Simulation summary

Compound & Functional & Result \\
\hline
copper gallium telluride (103)/MgMoN2(10-10) heterojunction & r²SCAN+rVV10 with HSE06 band edges & valence band offset E_v(CuGaTe2) − E_v(MgMoN2) -0.394 eV; conduction band offset E_c(CuGaTe2) − E_c(MgMoN2) -0.473 eV \\
Ba3P4(010)/strontium nitride iodide (0001) heterojunction & r²SCAN+rVV10 with HSE06 band edges & valence band offset E_v(Ba3P4) − E_v(Sr2NI) 1.96 eV; conduction band offset E_c(Ba3P4) − E_c(Sr2NI) 0.235 eV \\
R-3c RhF3(10-14) on P2/c MgWO4(110) & r²SCAN+rVV10 with HSE06 band edges & valence band offset E_v(RhF3) − E_v(MgWO4) 0.412 eV; conduction band offset E_c(RhF3) − E_c(MgWO4) -1.20 eV \\
magnesium tungstate (11-1)/HgCdTe2(001) [zincblende (100)] heterojunction & r²SCAN+rVV10 with HSE06 band edges & valence band offset E_v(MgWO4) − E_v(HgCdTe2) -3.79 eV; conduction band offset E_c(MgWO4) − E_c(HgCdTe2) 0.592 eV \\
CsS(011)/cobalt(II) fluoride (100) heterojunction & r²SCAN+rVV10 with HSE06 band edges & valence band offset E_v(CsS) − E_v(CoF2) 2.83 eV; conduction band offset E_c(CsS) − E_c(CoF2) 0.563 eV \\
aluminum phosphide (110)/CaMg2As2(0001) heterojunction & r²SCAN+rVV10 with HSE06 band edges & valence band offset E_v(AlP) − E_v(CaMg2As2) -0.602 eV; conduction band offset E_c(AlP) − E_c(CaMg2As2) -0.179 eV \\
I41/a CaWO4(001) on R-3m BaTiF6(10-10) & r²SCAN+rVV10 with HSE06 band edges & valence band offset E_v(CaWO4) − E_v(BaTiF6) 2.16 eV; conduction band offset E_c(CaWO4) − E_c(BaTiF6) 1.10 eV \\
Si3Ge(110) [diamond structure (100)]/rubidium bromide (100) heterojunction & r²SCAN+rVV10 with HSE06 band edges & valence band offset E_v(Si3Ge) − E_v(RbBr) 2.57 eV; conduction band offset E_c(Si3Ge) − E_c(RbBr) -1.96 eV \\
chromia(01-12)/tantalum oxynitride (100) heterojunction & r²SCAN+rVV10 with HSE06 band edges & valence band offset E_v(Cr2O3) − E_v(TaON) -0.370 eV; conduction band offset E_c(Cr2O3) − E_c(TaON) 1.10 eV \\
Pnma SrV2O6(001) on P42/nmc ZrO2(101), fit 2 & r²SCAN+rVV10 with HSE06 band edges & valence band offset E_v(SrV2O6) − E_v(ZrO2) -0.138 eV; conduction band offset E_c(SrV2O6) − E_c(ZrO2) -1.62 eV \\
sodium bismuthate (0001)/CaMg2As2(0001) heterojunction & r²SCAN+rVV10 with HSE06 band edges & valence band offset E_v(NaBiO3) − E_v(CaMg2As2) -2.77 eV; conduction band offset E_c(NaBiO3) − E_c(CaMg2As2) -1.98 eV \\
lanthanum gallate (100)/copper indium sulfide (110) heterojunction & r²SCAN+rVV10 with HSE06 band edges & valence band offset E_v(LaGaO3) − E_v(CuInS2) -2.79 eV; conduction band offset E_c(LaGaO3) − E_c(CuInS2) 1.53 eV \\